{"formula": "tetragonal SmFe₂Ge₂ (samarium iron germanide)", "sg": "I4/mmm", "xc": "DFT-r2SCAN", "total moment (4f moments not included) [μB per formula unit]": 5.31, "magnetization excluding 4f moments [T]": 0.72, "P(EF) in % without 4f magnetic moments": -14}
{"formula": "tetragonal Pr₂Mn₂O₃Se₂", "sg": "I4/mmm", "xc": "DFT-r2SCAN", "total moment (4f moments not included) [μB per formula unit]": 0.00}
{"formula": "tetragonal NdMn₂Ge₂ (neodymium manganese germanide)", "sg": "I4/mmm", "xc": "DFT-r2SCAN", "total moment (4f moments not included) [μB per formula unit]": 0.00}
{"formula": "rhombohedral Na₄DyPu₃S₈ (sodium dysprosium plutonium sulfide)", "sg": "R-3m", "xc": "DFT-r2SCAN", "total moment (4f moments not included) [μB per formula unit]": 15.00, "magnetization excluding 4f moments [T]": 0.46}
{"formula": "tetragonal SrTb₂Fe₂O₇ (strontium terbium iron oxide)", "sg": "P4₂/mnm", "xc": "r²SCAN+U", "total moment (4f moments not included) [μB per formula unit]": 0.00}
{"formula": "Ho3Co2Zn4", "sg": "C2/m", "xc": "DFT-r2SCAN", "total moment (4f moments not included) [μB per formula unit]": 0.00}
{"formula": "cubic intermetallic TbNi₄Cd", "sg": "F-43m", "xc": "DFT-r2SCAN", "total moment (4f moments not included) [μB per formula unit]": 0.64, "magnetization excluding 4f moments [T]": 0.088, "P(EF) in % without 4f magnetic moments": -32}
{"formula": "rhombohedral LiSm₂FeO₆ (lithium samarium iron oxide)", "sg": "R-3", "xc": "r²SCAN+U", "total moment (4f moments not included) [μB per formula unit]": 0.00}
{"formula": "orthorhombic TlSr₂NdCu₂O₇", "sg": "Pmm2", "xc": "DFT-r2SCAN", "total moment (4f moments not included) [μB per formula unit]": 0.00}
{"formula": "Nd2CuO4", "sg": "Cmce", "xc": "r²SCAN+U", "total moment (4f moments not included) [μB per formula unit]": 0.00}
{"formula": "tetragonal Ba₂Nd₂Cu₂Ti₂O₁₁", "sg": "P4/mmm", "xc": "r²SCAN+U", "total moment (4f moments not included) [μB per formula unit]": 0.00}
{"formula": "orthorhombic Pr₂Ni₂I (praseodymium nickel iodide)", "sg": "Cmcm", "xc": "r²SCAN+rVV10", "total moment (4f moments not included) [μB per formula unit]": 0.46, "magnetization excluding 4f moments [T]": 0.043, "P(EF) in % without 4f magnetic moments": -33}
{"formula": "tetragonal intermetallic TmMn₁₂", "sg": "I-4m2", "xc": "DFT-r2SCAN", "total moment (4f moments not included) [μB per formula unit]": 0.00}
{"formula": "Er2Cu2O5", "sg": "Pna21", "xc": "DFT-r2SCAN", "total moment (4f moments not included) [μB per formula unit]": 0.00}
{"formula": "hexagonal Dy₁₂Mn₅C₁₅ (dysprosium manganese carbide)", "sg": "P-62m", "xc": "DFT-r2SCAN", "total moment (4f moments not included) [μB per formula unit]": 2.5, "magnetization excluding 4f moments [T]": 0.061, "P(EF) in % without 4f magnetic moments": -30}
{"formula": "orthorhombic Dy₂Co₃Si₅ (dysprosium cobalt silicide)", "sg": "Ibam", "xc": "DFT-r2SCAN", "total moment (4f moments not included) [μB per formula unit]": 0.61, "magnetization excluding 4f moments [T]": 0.049, "P(EF) in % without 4f magnetic moments": -8}
{"formula": "cubic intermetallic Tb₄FeGa₁₂", "sg": "Im-3m", "xc": "DFT-r2SCAN", "total moment (4f moments not included) [μB per formula unit]": 1.94, "magnetization excluding 4f moments [T]": 0.072, "P(EF) in % without 4f magnetic moments": -35}
{"formula": "CsTmCoS3", "sg": "Cmcm", "xc": "r²SCAN+rVV10", "total moment (4f moments not included) [μB per formula unit]": 0.00}
{"formula": "Ba2TmRuO6", "sg": "Fm-3m", "xc": "DFT-r2SCAN", "total moment (4f moments not included) [μB per formula unit]": 0.00}
{"formula": "ErPa4O10", "sg": "I4/m", "xc": "DFT-r2SCAN", "remark": "4f levels left out", "total moment (4f moments not included) [μB per formula unit]": 3, "magnetization excluding 4f moments [T]": 0.18, "P(EF) in % without 4f magnetic moments": 97}
{"formula": "triclinic Tb₂CuGe₄O₁₂", "sg": "P-1", "xc": "DFT-r2SCAN", "total moment (4f moments not included) [μB per formula unit]": 0.00}
{"formula": "Pr5GeSi2", "sg": "I4/mcm", "xc": "DFT-r2SCAN", "total moment (4f moments not included) [μB per formula unit]": 0.97, "magnetization excluding 4f moments [T]": 0.051, "P(EF) in % without 4f magnetic moments": 41}
{"formula": "orthorhombic BaDy₂NiO₅ (barium dysprosium nickel oxide)", "sg": "Immm", "xc": "r²SCAN+U", "total moment (4f moments not included) [μB per formula unit]": 0.00}
{"formula": "orthorhombic Tb₃FeB₇ (terbium iron boride)", "sg": "Cmcm", "xc": "DFT-r2SCAN", "total moment (4f moments not included) [μB per formula unit]": 0.58, "magnetization excluding 4f moments [T]": 0.053, "P(EF) in % without 4f magnetic moments": -13}